* solid In2(C4H7O3)2(Me)4 (C4H7O3 has SMILES COC(=O)C(C)[O-]), molecular crystal, space group P1, 1 formula unit per primitive cell: rev-vdW-DF2 mean distance between bonded indium and oxygen atoms 2.329 Å, mean distance between bonded indium and carbon atoms 2.167 Å, shortest intermolecular C···H distance 2.78 Å, shortest intermolecular O···H distance 2.59 Å, shortest intermolecular d(H···H) 2.32 Å, shortest intermolecular In···C distance 3.89 Å